Computed values

Q: What does r²SCAN+rVV10 give for NaBiMgCl6 (P-31c)?
A: The theoretical band gap Eg is 4.27 eV.

Q: What does r²SCAN+rVV10 give for Ba3AlP3 (Pnma)?
A: The electron DOS mass mde is 0.48 mₑ, the CB effective density of states at 300 K is 8.3e+18 per cm³, the ΔE to next CB is 0.28 eV, the mh* is 1.4 mₑ, the DOS effective mass m*_DOS (holes) is 3.5 mₑ and the valence band effective density of states Nv at 300 K is 1.7e+20 per cm³.